First-principles data

Within transition-state theory on HSE06-D3(BJ)//r²SCAN+rVV10 with a ωB97M-V cluster correction, the etch step (*O)2SiF2 + HF(g) + H2O(g) → (*O)SiF3 + *OH + H2O(g) (HF breaking the Si-O back bond, with H2O as the proton's relay; once the site has reacted with 1 HF) on α-quartz SiO2(10-10) with 7.6 vicinal silanols per nm² (1.31 nm² cell) (remark: r2SCAN+rVV10 missed its lab check on barriers; a lower path may exist) is found to have a decadic logarithm of the barrier-crossing rate constant in s⁻¹ from the adsorbed state at 25 °C of -9.6, a decadic logarithm of the barrier-crossing rate constant in s⁻¹ from the adsorbed state at 250 °C of -0.9 and a decadic logarithm of the barrier-crossing rate constant in s⁻¹ from the adsorbed state at 600 °C of 3.7.